Computed values

Compound, Symmetry, Case, Functional, Remark, Result
barium metatitanate, "P4mm, tetragonal", "tetragonal perovskite, uniaxial tension along [101], other stresses relaxed", r²SCAN, "in r2SCAN the structure is unstable, or nearly so, even before it's strained", E_strain at tensile strain ε = 10% 37.0 meV atom⁻¹; E_strain at tensile strain ε = 12.5% 54.2 meV atom⁻¹
palladium, "Fm3̄m, cubic", fully relaxed (111)[1̄1̄2] shear deformation, r²SCAN, "a lower, probably false magnetic state was set aside", strain energy at 1.4% shear strain 0.3 meV atom⁻¹; strain energy at 3.5% shear strain 1.8 meV atom⁻¹; strain energy at 7% shear strain 7.4 meV atom⁻¹
titanium monoaluminide, "P4/mmm, tetragonal", "CuAu-type (L1_0), uniaxial-stress compression along [001]", r²SCAN, -, elastic strain energy per atom under a compressive strain of 0.8% 0.4 meV atom⁻¹; elastic strain energy per atom under a compressive strain of 2% 2.5 meV atom⁻¹; elastic strain energy per atom under a compressive strain of 4% 9.7 meV atom⁻¹; elastic strain energy per atom under a compressive strain of 6% 20.5 meV atom⁻¹; elastic strain energy per atom under a compressive strain of 8% 34.8 meV atom⁻¹; elastic strain energy per atom under a compressive strain of 10% 52.6 meV atom⁻¹
zirconium(IV) carbide, "Fm3̄m, cubic", fully relaxed (110)[11̄0] shear deformation, r²SCAN, past the first instability in r2SCAN, strain energy at 14% shear strain 134.1 meV atom⁻¹; strain energy at 17.5% shear strain 201.2 meV atom⁻¹; strain energy at 21% shear strain 275.8 meV atom⁻¹; strain energy at 24.5% shear strain 355.8 meV atom⁻¹; strain energy at 28% shear strain 439.1 meV atom⁻¹; strain energy at 31.5% shear strain 521.9 meV atom⁻¹
copper monoiodide, "F4̄3m, cubic", "under uniaxial tension along [100], all other stress components relaxed", r²SCAN, -, E_strain at tensile strain ε = 1% 0.2 meV atom⁻¹; E_strain at tensile strain ε = 2.5% 1.3 meV atom⁻¹; E_strain at tensile strain ε = 5% 5.6 meV atom⁻¹; E_strain at tensile strain ε = 7.5% 12.8 meV atom⁻¹; E_strain at tensile strain ε = 10% 23.2 meV atom⁻¹; E_strain at tensile strain ε = 12.5% 36.7 meV atom⁻¹
indium monophosphide, "F4̄3m, cubic", "periodically ordered alloy containing 1 Al_In per 8 In lattice sites, F4̄3m In₇AlP₈ cell, zero net charge, [111] tensile loading, transverse and shear stresses relaxed", r²SCAN, -, E_strain at tensile strain ε = 15% 173.4 meV atom⁻¹; E_strain at tensile strain ε = 16.3% 198.9 meV atom⁻¹; E_strain at tensile strain ε = 17.5% 222.0 meV atom⁻¹; E_strain at tensile strain ε = 18.8% 245.9 meV atom⁻¹; E_strain at tensile strain ε = 20% 268.8 meV atom⁻¹
pentatitanium trisilicide, "P6₃/mcm, hexagonal", "Mn₅Si₃-type crystal, [0001] shear loading on (011̄0), cell otherwise free to relax", r²SCAN, -, strain energy at 1.4% shear strain 1.0 meV atom⁻¹; strain energy at 3.5% shear strain 6.0 meV atom⁻¹; strain energy at 7% shear strain 23.6 meV atom⁻¹; strain energy at 10.5% shear strain 52.4 meV atom⁻¹; strain energy at 14% shear strain 91.3 meV atom⁻¹; strain energy at 17.5% shear strain 139.5 meV atom⁻¹
elemental ruthenium, "Fm3̄m, cubic", "under uniaxial tension along [221], all other stress components relaxed", r²SCAN, past the first instability in r2SCAN, E_strain at tensile strain ε = 17.5% 431.6 meV atom⁻¹